DFT results

DFT (r2SCAN) gives BaLaAl<sub>2</sub>O<sub>6</sub> (P4/mmm) a calculated density of 6.20 g/cm³, an E<sub>hull</sub> (compound itself excluded from the hull) of 100 meV atom⁻¹, a cohesive energy per atom of 6.21 eV per atom and an electronic density of states at the Fermi level N(E<sub>F</sub>) of 0.50 per eV per atom.